PBEsol+DMFT at 600 K with a fixed double counting predicts that Nb3V2Te4 [C2/m] (double counting: fixed, bands: pbesol, kelvin: 600) has a percentage of magnetic-ion-derived states at the poorer edge of the DMFT gap Eg, reported as 0 if Eg is zero or set by a wide band of 0.00 %.
r2SCAN meta-GGA gives the (210) surface of Ta6IrAu [Pm-3] a γ_surf of 2.86 J m-2.
r2SCAN+rVV10 predicts that Ga(CO3)F [P63/m] has a magnetization M of 0.00 μ_B/atom.
r2SCAN meta-GGA predicts that 4H-AlN [P63mc] has a mean linear thermal expansion coefficient at room temperature within the full quasi-harmonic approximation (r2SCAN) of 3.1 ppm/°C and a fraction of the positive contribution to thermal expansion canceled by modes with negative Grüneisen parameters at room temperature (r2SCAN) of 0.00 %. When AlN (phase not stated) is measured, the linear thermal expansion coefficient is 5.7 10⁻⁶/K (ceramic, 293 to 1273 K, liquid-phase sintered).